With BEEF-vdW, we obtain for Bi substituting for Se (site 1 of 4) in Ti2NbMoSe8 [P1] (1 in 32) (remark: doubtful: it includes the strain energy of another functional's geometry) a ΔE_sub of 1.68 eV. With hybrid DFT (HSE06), we obtain for a carbon dopant on a nitrogen site (site 3 of 7) in Sc4Y3N7 [Imm2, #44] (1 of 14 replaced) (remark: doubtful: it includes the strain energy of another functional's geometry) a ΔE_sub of 4.36 eV. Calculations on a sulfur dopant on a phosphorus site (site 2 of 3) in In6P5As [P-4m2, #115] (1 of 10 replaced) with DFT (PBEsol) yield a ΔE_sub of 0.11 eV. Calculations on Al substituting for Pb (site 1 of 2) in MgPb4S5 [C2/m] (1 in 12) with hybrid DFT (HSE06) yield a ΔE_sub of 0.03 eV. Calculations on Mg substituting for Ti (site 2 of 2) in D024 TiPt3 [P63/mmc] (1 in 12) with MACE-MPA-0 (machine-learned potential) yield a ΔE_sub of 0.55 eV. With DFT-LDA, we obtain for Ge substituting for S (2-fold site) in stibnite Sb2S3 [Pnma] (1 in 24) (remark: doubtful: it includes the strain energy of another functional's geometry) a ΔE_sub of 1.78 eV. Calculations on Bi substituting for Se (site 1 of 2) in a sheet of Zr3S2Se4 (1 in 12) with DFT-LDA (remark: doubtful: it includes the strain energy of another functional's geometry) yield a ΔE_sub of 2.53 eV. Calculations on a tungsten dopant on a titanium site (10-fold site) in Cu4Ti3 [I4/mmm, #139] (1 of 15 replaced) with hybrid DFT (HSE06) yield a ΔE_sub of 2.04 eV.